First-principles data

1. Os1 Pa1 Se4 (P2/m, no. 10): r2SCAN+rVV10 volume 24.0 Å³ per atom